* Co3Cr (I4/mmm), +1% (001) biaxial strain: DFT-PBEsol (remark: doubtful) magnetic moment 0.39 μ_B/atom
* InScO3 (Pmn21), in the YScO3 lattice: DFT (LDA) computed energy gap 1.84 eV